Q: What does r2SCAN give for tetragonal Ca5AuGa4 (P4/mmm)?
A: The permittivity at 633 nm (ε1) is -11 and the permittivity at 633 nm (ε2) is 9.1.

Q: What does r2SCAN give for orthorhombic Ba3Zn9In2 (Immm)?
A: The permittivity at 633 nm (ε1) is -6.8 and the permittivity at 633 nm (ε2) is 24.

Q: What does r2SCAN give for Y3Mg3PdGe2 (P-62m)?
A: The permittivity at 633 nm (ε1) is 6.1 and the permittivity at 633 nm (ε2) is 19.

Task: estimate the r2SCAN result for cubic HfZrMoPd (F-43m).
Answer: permittivity at 633 nm (ε1) -5.8 and permittivity at 633 nm (ε2) 21

Q: What does r2SCAN give for tetragonal LaAuGa5 (P4/mmm)?
A: The permittivity at 633 nm (ε1) is -11 and the permittivity at 633 nm (ε2) is 32.

Task: estimate the r2SCAN result for AcNi3Cu2 (P6/mmm).
Answer: permittivity at 633 nm (ε1) -1.4 and permittivity at 633 nm (ε2) 21

Task: estimate the r2SCAN result for cubic PdGaSi (F-43m).
Answer: permittivity at 633 nm (ε1) -3.1 and permittivity at 633 nm (ε2) 13

Q: What does r2SCAN give for NiAs-type NiTe (P63/mmc)?
A: The permittivity at 633 nm (ε1) is -9.6 and the permittivity at 633 nm (ε2) is 12.

Q: What does r2SCAN give for Sr2Pd5Cu2Sb (P4/mbm)?
A: The permittivity at 633 nm (ε1) is 0.80 and the permittivity at 633 nm (ε2) is 24.

Q: What does r2SCAN give for orthorhombic Sc2Rh5In (Pbam)?
A: The permittivity at 633 nm (ε1) is 8.4 and the permittivity at 633 nm (ε2) is 19.

Task: estimate the r2SCAN result for MgIr3B4 (Cmcm).
Answer: permittivity at 633 nm (ε1) 15 and permittivity at 633 nm (ε2) 14

Q: What does r2SCAN give for orthorhombic Zr2Ag3Al2 (Cmmm)?
A: The permittivity at 633 nm (ε1) is -3.7 and the permittivity at 633 nm (ε2) is 23.